First-principles data

crystal; system; method; remark; result
reaction Ru(chd)(CO)3* + O* → Ru(CO)3* + cyclo[CH(O)CH2CH2CHCHCH]* on Ru(0001) precovered with 7.5 O per nm²; 1.59 nm² cell, chd: 1,3-cyclohexadiene; harmonic transition-state theory on RPBE//rev-vdW-DF2; "the barrier may be too high, as the path starts above the reactants' lowest state; only an estimate, as no saddle converged; may be too fast, as any rise to the separated fragments isn't counted"; "log10 of the forward rate constant in s⁻¹ (200 °C, per site at unit coverages) -17.7; log10 of the forward rate constant in s⁻¹ (300 °C, per site at unit coverages) -11.9; log10 of the forward rate constant in s⁻¹ (400 °C, per site at unit coverages) -7.8"
transfer of the cyclic CCHCHCHCH ligand from adsorbed Mo(cyclo[CCHCHCHCH])(CO)2(NO) to the Mo(321) surface, giving Mo(CO)2(NO)* and cyclo[CCHCHCHCH]*; -; harmonic transition-state theory on rev-vdW-DF2; "this method missed its lab check on barriers; the path may rise further; the barrier may be far too high, as the path may not begin at the reactant's lowest pose; only an estimate, as no saddle converged"; "log10 of the forward rate constant in s⁻¹ (200 °C) -6.1; log10 of the forward rate constant in s⁻¹ (300 °C) -2.4; log10 of the forward rate constant in s⁻¹ (400 °C) 0.2; log10 of the backward rate constant in s⁻¹ (300 °C, per site at unit coverages) -6.9"